DFT results

| Crystal | Symmetry | Functional | Result |
|---|---|---|---|
| Ag2AuSbS4 | Pmn2_1 | r²SCAN | bulk modulus B0 38 GPa |
| Ba3Ir2Ga | P21/c | r²SCAN | Vzz(Ga) -17.1 ×10²¹ V/m²; ηQ(Ga) 0.02; Ga quadrupolar coupling constant CQ (absolute value) 70.6 MHz; highest Ga NQR frequency 35.3 MHz |
| C3H8N10O | P-1 | HSE06 | calculated minimum direct band gap 5.26 eV; calculated band gap in the presence of spin-orbit coupling 5.26 eV |
| Ca2Pt4CuGe3 | P-4m2 | r²SCAN | free-carrier plasma frequency 4.39 eV; root-mean-square Fermi velocity 5.05 ×10⁵ m/s; product of resistivity and mean free path 13.8 ×10⁻¹⁶ Ω m²; ħω_p,min 3.32 eV; maximum plasma frequency 4.84 eV; resistivity × MFP along the best axis 10.7 ×10⁻¹⁶ Ω m² |